| Crystal | Symmetry | Theory | Remark | Total magnetic moment per atom [μB/atom] |
|---|---|---|---|---|
| V₂SF₂ | R3m | r2SCAN | - | 0.00 |
| Zr₃Cd | P4/mmm | r2SCAN | - | 0.00 |
| NiGaF6 | P312 | r2SCAN+U | - | 0.00 |
| BaAuP | P6₃/mmc | r2SCAN | - | 0.00 |
| Li₇Al₁₂ | F4̄3m | r2SCAN | - | 0.04 |
| YFeSbO₆ | P312 | r2SCAN+U | the magnetic order is undecided | 0.44 |
| InNb₂CTe₂ | P3̄m1 | r2SCAN | - | 0.00 |
| (H₃O)BPO₄(OH)·3H₂O | P1 | r2SCAN+rVV10 | - | 0.00 |